Crystal & Space group & Theory & Formation enthalpy [eV atom⁻¹] & measured \\
\hline
ZnNa$_{2}$O$_{2}$ & P2$_{1}$/c & MACE-MPA-0 (machine-learned potential) & -1.5 & ZnNa2O2 (phase not stated): formation enthalpy = -188 kcal/mol, or -1.63 eV/atom (298 K) \\
cubic TiC & - & DFT-PBEsol & -0.9 & formation enthalpy = -184.1 kJ/mol (298.15 K, oxygen bomb calorimetry) \\
MgHgCu3S5 & R3m & DFT-PBEsol & -0.4 & - \\
TiHfPb$_{2}$O$_{6}$ & Pmm2 & r2SCAN+rVV10 & -2.7 & - \\